Calculated properties

## HfZrTiSe4S2 (Cm)
HSE06+D3(BJ) results
remark: doubtful: the cell and its end members may not have kept one structure
mixing energy relative to HfZrTiS6 and HfZrTiSe6 in the Cm structure: -3.701 meV per atom